Computed values

Calculations on Y2FeAu (No. 123) with r2SCAN yield a spin polarization near the Fermi level of -26.12 %.
With r2SCAN, we obtain for MnCo2Ni9 (No. 123) (at 4 GPa) a spin polarization near the Fermi level of -67.37 % and a maximum local spin moment of 3.609 μB.
Calculations on Pt5NiAu4 (No. 123) with PBEsol (remark: doubtful) yield a spin polarization near the Fermi level of -17.35 %.
Calculations on Mn4Fe2AlGa (Pmmm) with LDA (VWN) yield a spin polarization near the Fermi level of 10.36 % and a maximum local spin moment of 1.798 μB.
Calculations on Sr2Ni4Si3 (No. 119) (fixed Sr2Pt4Si3 cell) with r2SCAN yield a spin polarization near the Fermi level of -10.47 % and a maximum local spin moment of 0.524 μB.
Calculations on MnPd8 (No. 139) with PBEsol yield a spin polarization near the Fermi level of 14.68 %, a VRH shear modulus G of 64.45 GPa, a modulus of elasticity (Hill average) of 173.9 GPa, an elastic constant C11 of 301.1 GPa, an elastic constant C12 of 105.9 GPa and an elastic constant C13 of 169.6 GPa.
With PBEsol, we obtain for Ce2CuRuSi2 (No. 115) a spin polarization near the Fermi level of 37.79 % and a maximum local spin moment of 0.396 μB.
Calculations on TaRuPt4 (No. 216) with LDA yield a spin polarization near the Fermi level of 3.94 %.
With PBEsol, we obtain for Rh4NiCu5 (No. 156) ((0001)-plane biaxial strain: +0.5%) a spin polarization near the Fermi level of -13.30 %, a maximum local spin moment of 0.640 μB, an energy relative to the unstrained structure of 0.870 meV/atom and a direction-averaged in-plane stress σ_ip (positive for tension) of 2.067 GPa.
With SOGGA, we obtain for Co2MnGa (No. 123) (P4/mmm-ordered, unlike-pair fraction 67%) a spin polarization near the Fermi level of 48.23 % and a maximum local spin moment of 2.919 μB. Measurements on Co2MnGa (L21, Fm-3m) find an ordered moment of 3 μB (for Mn).
Calculations on UPdSb (No. 194) with PBEsol yield a spin polarization near the Fermi level of 35.67 % and a maximum local spin moment of 2.068 μB.
With PBEsol, we obtain for Ce2MoO6 (No. 121) a spin polarization near the Fermi level of 94.54 % and a maximum local spin moment of 0.773 μB.
Calculations on V3FeCo4 (No. 139) (at 2.5 GPa) with PBEsol (remark: doubtful) yield a spin polarization near the Fermi level of -3.78 %.
Calculations on NbNi5Pd3 (No. 44) (fixed NbPd3Au5 cell) with PBEsol yield a spin polarization near the Fermi level of -55.65 % and a maximum local spin moment of 0.545 μB.
Calculations on SrCa2Ni9 (No. 166) with PBEsol yield a spin polarization near the Fermi level of -29.34 % and a maximum local spin moment of 0.365 μB.
With PBEsol, we obtain for V5Ru4Co (P4/mmm) (-0.75% biaxial strain in the (001) plane) a spin polarization near the Fermi level of -4.86 %, a maximum local spin moment of 0.963 μB, an energy relative to the unstrained structure of 1.623 meV/atom and a direction-averaged in-plane stress σ_ip (positive for tension) of -2.455 GPa.
Calculations on FePdS2 (No. 187) (at 16 GPa) with r2SCAN (remark: doubtful) yield a spin polarization near the Fermi level of 25.97 %, a maximum local spin moment of 2.243 μB and an orbital magnetic moment μ_L of the most magnetic species of 0.029 μB.
With PBEsol, we obtain for Ba2PtNiO6 (No. 225) a spin polarization near the Fermi level of -71.88 %.
Calculations on Hf2TiVO8 (No. 44) with PBEsol yield a spin polarization near the Fermi level of 95.65 % and a maximum local spin moment of 0.916 μB.
With r2SCAN, we obtain for Co3AsO8 (No. 166) (at 5 GPa) a spin polarization near the Fermi level of -74.33 % and a maximum local spin moment of 0.496 μB.
Calculations on U2OsC2 (No. 139) ((001)-plane biaxial strain: +1.2%) with r2SCAN (remark: doubtful) yield a spin polarization near the Fermi level of 60.57 %, an energy relative to the unstrained structure of 5.342 meV/atom and a direction-averaged in-plane stress σ_ip (positive for tension) of 4.247 GPa.
Calculations on Co6Li2CdSi3 (Cmmm) (on the lattice of Co6Zn2CdSi3) with EV93 yield a spin polarization near the Fermi level of -9.82 % and a maximum local spin moment of 0.196 μB.
With r2SCAN+rVV10, we obtain for Fe3Pd4 (No. 146) a spin polarization near the Fermi level of -65.88 % and a maximum local spin moment of 3.315 μB.
Calculations on VRu4Ge3 (No. 139) with SCAN (remark: doubtful) yield a spin polarization near the Fermi level of 59.27 %.
With PBEsol, we obtain for SnSiMn6Ge4 (No. 191) a spin polarization near the Fermi level of 16.88 % and a maximum local spin moment of 1.921 μB.
Calculations on DyCu2Pb2 (No. 139) with BEEF-vdW yield a spin polarization near the Fermi level of -75.85 % and a maximum local spin moment of 4.352 μB.
Calculations on Gd2Pd6In (P-3m1) (+1.5% uniaxial strain along [0001], other dimensions held) with r2SCAN yield a spin polarization near the Fermi level of 3.69 %, a maximum local spin moment of 7.092 μB, an energy relative to the unstrained structure of 1.806 meV/atom and a uniaxial tensile stress (negative in compression) of 1.933 GPa.
With HSE06, we obtain for MnFe8Pt2Pd (Amm2) (+6.75% shear strain between [001] and [010]) (remark: not the ground state) a spin polarization near the Fermi level of -52.13 % and a maximum local spin moment of 4.097 μB.
Calculations on Fe7Ni (Fm-3m) with r2SCAN+rVV10 (remark: not the ground state) yield a spin polarization near the Fermi level of -73.32 % and a maximum local spin moment of 2.909 μB.
Calculations on TiNb3S4Se4 (No. 156) (at 1.5 GPa) with r2SCAN+D3(BJ) yield a spin polarization near the Fermi level of -35.19 % and a maximum local spin moment of 0.531 μB.
With vdW-DF2, we obtain for MnPd3 (No. 194) (remark: doubtful) a spin polarization near the Fermi level of -26.78 %.
With PBEsol, we obtain for Ni2AgCu5 (C2/m) (+2% biaxial strain in the (010) plane, other dimensions held) a spin polarization near the Fermi level of -5.45 %, a maximum local spin moment of 0.090 μB and a direction-averaged in-plane stress σ_ip (positive for tension) of 6.950 GPa.